## monoclinic Ag2HgSnS3Se (Cm)
DFT (r2SCAN) results
remark: without LO-TO splitting
highest zone-center phonon: 330 cm-1

## orthorhombic BaSrAu2Ga2Sn4 (Amm2)
PET-OMat-S (machine-learned potential) results
remark: without LO-TO splitting
highest zone-center phonon: 188 cm-1

## thortveitite-type scandium pyrogermanate, (100) in-plane biaxial strain of +3%
DFT (PBEsol) results
remark: without LO-TO splitting
highest zone-center phonon: 965 cm-1

## cubic MgRh3B (Pm-3m)
MACE-MPA-0 (machine-learned potential) results
remark: without LO-TO splitting
highest zone-center phonon: 526 cm-1

## trigonal platinum ditelluride (P-3m1), uniaxial strain ε = -1% along [11-20]
hybrid DFT (HSE06) results
remark: without LO-TO splitting
highest zone-center phonon: 178 cm-1

## ZnPbBi2 (I-42d), on the lattice of ZnSnBi2
hybrid DFT (HSE06) results
remark: without LO-TO splitting
highest zone-center phonon: 178 cm-1

## triclinic Ba2Ga2TaNbO10 (P-1), (001) in-plane biaxial strain of +2.4%
DFT (PBEsol) results
remark: without LO-TO splitting
highest zone-center phonon: 863 cm-1

## trigonal SrLaAg2Ga2 (P-3m1), ε = +2.4% along [11-20], all other strain components zero
DFT (r2SCAN) results
remark: doubtful: the k-mesh, or the interpolation on it, may be too coarse; without LO-TO splitting
highest zone-center phonon: 152 cm-1